When a Si dangling bond with two Si back bonds and one O back bond near the Si(001)/HfO₂ interface after H addition (distance from interface 2 0.6 Å, within Si, underside (001) face adjoining HfO₂) is calculated with DFT (r2SCAN) (remark: one site in one model; a lower structure may be missing; the same calculation in HSE06 missed its lab check), the H binding energy for a Fermi level at the top of the Si valence band, measured from interstitial H lying 7.9 Å into the Si (positive means bound) is 2.32 eV, the E_bind w.r.t. interstitial H lying 7.9 Å into the Si (mid-gap Fermi energy in Si, positive for exothermic binding) is 2.70 eV and the binding energy Eb vs. H_i located 7.9 Å into the Si (EF at the Si CBM, positive = bound) is 2.70 eV.